Simulation summary

Q: What does SevenNet-l3i5 (machine-learned potential) give for ordered CdSn0.5Ge0.5As2 in I-42m ([110]–[001] shear strain: +1.5%)?
A: The energy relative to the unstrained cell is 0.433 meV/atom and the shear stress is 0.331 GPa.

Task: estimate the GFN1-xTB (tight binding) result for In4GaBN6 in P3.
Answer: bulk modulus 100 GPa

Task: estimate the LDA result for AuCu3-type YSn3 in Pm-3m.
Answer: mean Fermi velocity 7.282 10⁵ m/s

Q: What does r2SCAN give for sodium indate in R-3m (uniaxial strain ∥ [1-100]: -1.6%)?
A: The calculated smallest direct gap is 2.769 eV.
In experiments on unstrained NaInO2 (R-3m), the band gap is 3.9 eV (powder).

Q: What does rev-vdW-DF2 give for bismuth selenobromide in P3m1?
A: The volume is 31.6 Å³ per atom.

Q: What does PBEsol give for Ba2LiO2F in R-3m?
A: The elastic Debye temperature is 221.0 K.

Q: What does r2SCAN give for Cu5HF4 in R-3m?
A: The energy of formation is -0.82 eV per atom.

Q: What does LAK give for Ru2TiNiAl4 in P4mm?
A: The calculated band gap is 0.00 eV.

Q: What does r2SCAN give for ScTaC2 in Pmmn (uniaxial strain ∥ [100]: -2%)?
A: The volume is 11.6 Å³ per atom.

Q: What does GLLB-SC give for nitrogen in C2/c (pressurized to 4 GPa)?
A: The hole mass (harmonic mean over directions) is 4.275 m_e.

Q: What does HISS give for Ru2FeAl in Fm-3m ((110) in-plane biaxial strain of -0.8%) (remark: not the ground state)?
A: The density of states within about 0.2 eV of the Fermi level is 0.497 states/eV per atom, the spin polarisation near the Fermi level is 3.21 % and the largest spin moment on one atom is 3.470 μB.

Q: What does r2SCAN+SOC give for CaLaIrZn in Amm2 (remark: doubtful: it includes the strain energy of another functional's geometry)?
A: The energy of formation is -0.52 eV per atom.